Computed values

We ran r2SCAN meta-GGA on a MnCrV4(110) slab (P4/mmm) (d_slab = 8.1 Å) and found that its work function is 4.76 eV.
When Rh3Ir (Pmmm) is calculated with DFT (PBEsol), the calculated band gap Eg is 0.00 eV.
We ran SCAN+rVV10 on the neutral V_Te defect (next to 4 Zn) in ordered Cd0.125Hg0.375Zn0.5Te (Pmm2) (32-atom cell, μi = μi(pure element)) (remark: doubtful: it includes the strain energy of another functional's geometry) and found that its ΔEf is 3.37 eV.
When MgAu5Al (P4/mmm) is calculated with r2SCAN+SOC, the D(E) averaged from about 0.4 eV below to about 0.4 eV above EF is 0.274 states/eV per atom.
When a MnP-type PdGe(110) slab (d_slab = 4.5 Å) is calculated with SOGGA (remark: doubtful: the average over energy may be far from the value at the Fermi level itself, and can even change the other way), the D(E) averaged from about 0.2 eV below to about 0.2 eV above EF is 0.447 states/eV per atom.
When Ga substituting for Sn in Mg3Au4Sn (Im-3m) (1 in 4) is calculated with r2SCAN meta-GGA, the lattice parameter along the a axis is 6.620 Å, the doped-site bond distance d_avg, averaged over the 8 nearest neighbours is 2.735 Å and the volume change per atom is -1.478 %.
When the Au_Mg defect in CoMgF5 (C2/c) (substituted fraction x = 1/8) is calculated with r2SCAN meta-GGA (remark: not the ground state), the substitution energy E_sub is 9.09 eV.
We ran DFT (PBEsol) on Gd2CuPtAl8Ge4 (C2/m) and found that its cell volume per atom is 19.0 Å³ per atom.
We ran MACE-MPA-0 (machine-learned potential) on AgSb3Te4 (I4/mmm) and found that its B0 is 42 GPa.
We ran r2SCAN+SOC on the neutral V_Si defect in Pd2Ca2Si (Fdd2) (30-atom cell, μi = μi(pure element)) (remark: doubtful: it includes the strain energy of another functional's geometry) and found that its ΔEf is 2.51 eV.
When Ni2ZrLaGe2 (P-3m1) is calculated with DFT (PBEsol), the E_form is -0.81 eV atom⁻¹.
We ran r2SCAN meta-GGA on the neutral V_Si defect (10-fold site) in NiZr4Si4 (C2/m) (27-atom cell, μi = μi(pure element)) and found that its ΔEf is 3.30 eV.
When ScGe2 (P21/m) is calculated with HSE06 hybrid DFT, the D(E) averaged from about 0.4 eV below to about 0.4 eV above EF is 0.335 states/eV per atom.
We ran r2SCAN meta-GGA on the neutral N_i defect in TlPdLa (P31m) (27 atoms/cell) and found that its maximum host-atom displacement is 0.273 Å.
When YGe (I41/amd) is calculated with DFT-LDA (remark: doubtful: it includes the strain energy of another functional's geometry), the E_form is -0.95 eV atom⁻¹.
When the Si_Al defect in AlNi2Ti (Fm-3m) (substituted fraction x = 1/8) is calculated with DFT (PBEsol), the lattice parameter along the a axis is 5.814 Å, the doped-site bond distance d_avg, averaged over the 8 nearest neighbours is 2.462 Å and the volume change per atom is -0.629 %.
When Sc5GeSeS4 (C2/m) is calculated with r2SCAN meta-GGA, the B0 is 81 GPa.
We ran r2SCAN meta-GGA on Ag4Au7Pd (P-1) and found that its D(E) averaged from about 0.4 eV below to about 0.4 eV above EF is 0.261 states/eV per atom.
When a BiAg5Te6(010) slab (C2/m) (d_slab = 18.6 Å) is calculated with SCAN+rVV10, the work function is 4.91 eV.
When CaHOAt (C2/m) is calculated with DFT (PBEsol), the polycrystalline transverse sound velocity is 1.367 km s⁻¹ and the Debye temperature from elastic constants is 164.5 K.
When Ni3CuO4 (Fmmm) is calculated with r2SCAN meta-GGA, the D(E) averaged from about 0.4 eV below to about 0.4 eV above EF is 0.427 states/eV per atom and the excess enthalpy over a mechanical mixture of P42/mmc CuO and P42/mmc NiO is -0.202 meV/atom.
We ran MACE-MPA-0 (machine-learned potential) on a NiIrTiSc(110) slab (F-43m) (d_slab = 4.4 Å) and found that its γ_surf is 1.25 J m-2.
We ran PBE0 on the Co_Tl defect in TlYNa2Br6 (R3) (substituted fraction x = 1/4) and found that its calculated widest DOS gap near the Fermi level EF is 3.507 eV, its calculated electronic gap between occupied and empty levels is 3.507 eV, its total spin magnetic moment of the cell is 2 μ_B and its max. atomic spin moment ms is 1.924 μ_B.
When an Al4NiSc(110) slab (P21/m) (d_slab = 11.4 Å) is calculated with AM05 (remark: doubtful: it includes the strain energy of another functional's geometry), the γ_surf is 1.85 J m-2.